Computed values

BeCdSi2P4 (space group #82) by HSE06 → E$_{f}$ -0.30 eV/atom